Calculated properties

Calculations on anatase TiO2 with 2 Y for Ti and 1 O vacancy in 24 formula units (lowest arrangement found, stress-free, space group Pm) with r2SCAN+rVV10 (remark: not checked against measurements) yield a largest displacement of Y from its ideal site of 0.15 Å and a largest displacement of O from its ideal site of 0.60 Å.